{"formula": "orthorhombic FeSeS", "sg": "No. 31", "xc": "DFT (PBEsol)", "wavenumber of the lowest-lying optical phonon at the Brillouin zone centre (negative if imaginary) [cm-1]": 164.5, "lattice thermal conductivity (κ_xx + κ_yy + κ_zz)/3 at 300 K [W/(m K)]": 29.93, "orientation-averaged phonon thermal conductivity at 300 K for isotopically pure material [W/(m K)]": 33.48}
{"formula": "monoclinic Na2Ga2SSe3", "sg": "No. 5", "xc": "DFT (PBEsol)", "wavenumber of the lowest-lying optical phonon at the Brillouin zone centre (negative if imaginary) [cm-1]": 55.88, "average electronic part of the relative permittivity": 5.416, "isotropically averaged refractive index n(λ → ∞)": 2.327}
{"formula": "cubic TiCr2Mn", "sg": "No. 216", "xc": "BEEF-vdW", "wavenumber of the lowest-lying optical phonon at the Brillouin zone centre (negative if imaginary) [cm-1]": 257.2}
{"formula": "orthorhombic tellurium dioxide", "sg": "No. 43", "case": "pressurized to 10 GPa", "xc": "DFT (PBEsol)", "wavenumber of the lowest-lying optical phonon at the Brillouin zone centre (negative if imaginary) [cm-1]": 142.5}
{"formula": "hexagonal triiron nitride", "sg": "No. 182", "xc": "PET-OMat-S (machine-learned potential)", "wavenumber of the lowest-lying optical phonon at the Brillouin zone centre (negative if imaginary) [cm-1]": 133.9}
{"formula": "trigonal Ce2N2Se", "sg": "No. 164", "case": "-3% (0001) biaxial strain, out-of-plane dimension fixed", "xc": "HSE06 hybrid DFT", "wavenumber of the lowest-lying optical phonon at the Brillouin zone centre (negative if imaginary) [cm-1]": 126.8}
{"formula": "monoclinic magnesium pyrovanadate", "sg": "No. 12", "case": "-1% (100) biaxial strain", "xc": "r2SCAN meta-GGA", "wavenumber of the lowest-lying optical phonon at the Brillouin zone centre (negative if imaginary) [cm-1]": 61.73, "average electronic part of the relative permittivity": 4.035, "isotropically averaged refractive index n(λ → ∞)": 2.009}
{"formula": "monoclinic Lu2AlSn3O6", "sg": "No. 12", "case": "using the Lu2ScSn3O6 cell parameters", "xc": "r2SCAN meta-GGA", "wavenumber of the lowest-lying optical phonon at the Brillouin zone centre (negative if imaginary) [cm-1]": -52.28}